We ran PBE on orthorhombic Ge$_{2}$SiN$_{4}$ (No. 74) (biaxially strained by -3% in the (001) plane, cell otherwise fixed) and found that its conduction-band effective mass is 0.38 m_e.
When monoclinic Lu$_{2}$GaAlO$_{6}$ (No. 8) is calculated with PBEsol, the conduction-band effective mass is 0.36 m_e.